Q: What does DFT (PBE) give for a (100) slab of orthorhombic PdNiGe₂ (Pmn2₁) (3.6 Å thick)?
A: The average nearest-neighbour interatomic distance is 2.476 Å, the slab thickness d between the centres of the outermost atoms is 2.684 Å and the minimum atomic pair distance r_min is 2.476 Å.